Ca<sub>2</sub>Ir<sub>4</sub>GaSi<sub>3</sub> (space group No. 115) was studied in r²SCAN, where its Bader partial charge averaged over Ca sites equals 1.43 e, its Bader partial charge averaged over Ir sites equals -1.68 e, its Bader partial charge averaged over Ga sites equals 0.60 e and its Bader partial charge averaged over Si sites equals 1.08 e.